Task: estimate the PET-MAD-S 1.6 (machine-learned potential) result for Cu₂NaSbS₄ (space group I4̄2m, tetragonal).
Answer: lowest optical phonon at the zone centre (negative if imaginary) 71.36 cm⁻¹

Q: What does PBEsol give for Ag₂Pd₉Cr (space group P4/mmm, tetragonal) (spins ferromagnetic)?
A: The density of states within about 0.4 eV of the Fermi level is 1.136 states/eV per atom, the spin polarisation near the Fermi level is 22.75 % and the largest spin moment on one atom is 2.663 μB.

Task: estimate the r2SCAN+D3(BJ) result for MgCdHg2S4 (space group Pmm2).
Answer: volume 25 Å³/atom

Q: What does PBEsol give for Nb6CuP2 (space group P-62m)?
A: The bulk modulus is 208 GPa.

Task: estimate the HSE12s result for Cu₂CaSe₂ (space group P3̄m1, trigonal).
Answer: calculated band gap 2.1 eV

Q: What does r2SCAN give for Li₂Au (space group Immm, orthorhombic) (remark: doubtful)?
A: The lattice constant a is 2.788 Å, the lattice constant b is 3.949 Å, the lattice constant c is 8.154 Å, the mean distance to the nearest neighbour is 2.653 Å and the shortest distance from Au to another atom is 2.746 Å.

Task: estimate the PET-OMAD-S (machine-learned potential) result for Li8Ge (space group I4/mmm) (remark: without LO-TO splitting).
Answer: highest zone-center phonon 386 cm-1

Task: estimate the HSE06 result for Al₆Cu₂CoIr (space group P3̄m1, trigonal) (P-3m1 order with 0% unlike pairs).
Answer: density of states within about 0.4 eV of the Fermi level 0.207 states/eV per atom

Q: What does r2SCAN give for MnCo4Pd4 (space group I4/mmm) (on the lattice of MnCo4Ni4)?
A: The magnetic moment is 1.3 μB/atom.

Task: estimate the LDA result for ordered MoReS₁.₅Te₂.₅ (space group P3m1, trigonal).
Answer: density of states within about 0.4 eV of the Fermi level 0.472 states/eV per atom and largest spin moment on one atom 0.000 μB

Task: estimate the rVV10 result for C₆H₂B₂Cl₂S₄ (space group P1̄, triclinic) (at 2 GPa).
Answer: volume 15 Å³/atom

Task: estimate the HSE06 result for ordered AgAl₀.₇₅Ga₀.₂₅Te₂ (space group Cm, monoclinic) (remark: doubtful).
Answer: calculated band gap 0.4 eV

Q: What does r2SCAN give for Ti₂BaO₅ (space group Pnma, orthorhombic)?
A: The electron effective mass is 2.09 m_e.

Task: estimate the LDA result for MAX-phase GaTa₂C (+2% biaxial strain in the (0001) plane, other dimensions held).
Answer: density of states within about 0.2 eV of the Fermi level 0.429 states/eV per atom

Task: estimate the rVV10 result for Pt2VS6 (space group C2/m).
Answer: density 5.862 g/cm³, mean distance to the nearest neighbour 2.418 Å, lattice constant a 11.38 Å, lattice constant b 3.514 Å, lattice constant c 9.905 Å and β of the conventional cell 115.0 °

Task: estimate the r2SCAN result for SrN (space group C2/m, monoclinic) (+4.5% shear strain between [100] and [010]).
Answer: density of states within about 0.2 eV of the Fermi level 0.498 states/eV per atom, energy relative to the unstrained cell 2.708 meV/atom and shear stress 0.897 GPa

Q: What does PBEsol give for ordered In₀.₂Ga₀.₈N (space group Cm, monoclinic)?
A: The electron effective mass is 0.12 m_e.

Q: What does r2SCAN give for Rh₂Ta (space group Immm, orthorhombic) (on the lattice of TaPd2)?
A: The transverse speed of sound in a polycrystal is 1.796 km/s and the elastic Debye temperature is 242.8 K.

Q: What does HSE06 give for ZnCa₄O₅ (space group I4, tetragonal) (+1% biaxial strain in the (001) plane)?
A: The volume is 13 Å³/atom.

Task: estimate the HSE06 result for TaHfGe (space group I4/mmm, tetragonal).
Answer: volume 18 Å³/atom

Task: estimate the PBEsol result for AuIF₆ (space group Immm, orthorhombic).
Answer: hole mass (harmonic mean over directions) 0.478 m_e

Task: estimate the PBEsol+DMFT result for NiPt₂Fe₃Mn₂ (space group Pmm2, orthorhombic) (remark: not the ground state).
Answer: largest lasting moment of a d shell in the paramagnet 3.331 μB and largest instantaneous moment of a d shell 3.550 μB

Task: estimate the PET-OMat-S (machine-learned potential) result for B₅Al₂Sb₇ (space group I4̄m2, tetragonal).
Answer: formation energy 0.3 eV/atom

Task: estimate the HSE06 result for ordered MgSn₀.₇₅Ge₀.₂₅N₂ (space group P1, triclinic).
Answer: calculated smallest direct gap 2.655 eV

Q: What does r2SCAN give for TiY₂N₃ (space group Cmmm, orthorhombic)?
A: The calculated band gap is 0.0 eV.

Q: What does PET-MAD-S 1.6 (machine-learned potential) give for Au₄Ti (space group I4/m, tetragonal)?
A: The formation energy is -0.3 eV/atom.

Task: estimate the HSE06 result for InNaCs₂ClF₅ (space group I4mm, tetragonal).
Answer: calculated band gap 6.0 eV

Task: estimate the evGW0@r2SCAN result for HgK₂Se₂ (space group C2/m, monoclinic).
Answer: calculated band gap 3.7 eV

Q: What does PBEsol give for Ni₂IrW (space group I4/mmm, tetragonal)?
A: The elastic constant C33 is 379.1 GPa, the elastic constant C44 is 175.7 GPa, the Poisson's ratio (Hill average) is 0.319, the longitudinal speed of sound in a polycrystal is 5.365 km/s, the transverse speed of sound in a polycrystal is 2.766 km/s and the elastic Debye temperature is 396.4 K.

Task: estimate the GW (G0W0 from r2SCAN) result for NaAgO2 (space group Pmmm).
Answer: calculated smallest direct gap 2.579 eV

Q: What does SevenNet-0 (machine-learned potential) give for Co₂ScC (space group P6₂22, hexagonal)?
A: The formation energy is -0.4 eV/atom.

Q: What does r2SCAN give for Ag3Cu3Sn2 (space group R3m)?
A: The volume is 17 Å³/atom.